[r²SCAN+rVV10] amorphous GeS2 network, one CO2 molecule, guest at the saddle point, in the migration bottleneck of one glass model, centred 2.67 Å from the nearest atom before gas insertion, tightest contact C to S 2.88 Å (remark: a learned potential made the glass): guest harm. vib. freq. (7th highest, glass fixed) = 110 1/cm, guest harm. vib. freq. (8th highest, glass fixed) = 100 1/cm